First-principles data

We ran r2SCAN on HSE06 geometries on Nb on a lattice site (Nb$_{C}$) in cubic diamond (C) (charge: 0 e, spin state: S = 1/2, approximate point group: -42m (D$_{2d}$)) and found that its total net spin on carbon atoms is 0.35 electrons and its total net spin on niobium atoms is 0.65 electrons.
When a complex of Mg substituting for Si and vanadium substituting for Si in 4H-SiC (P6$_3$mc) (4H structure, defect charge +1, electron spin 1, one hexagonal and one quasicubic Si lattice site, nearly Cs-symmetric) is calculated with DD-PBE0 on HSE06 geometries, the total net spin on carbon atoms is 1.82 electrons, the total net spin on magnesium atoms is 0.10 electrons, the total net spin on silicon atoms is 0.09 electrons and the total net spin on vanadium atoms is -0.01 electrons.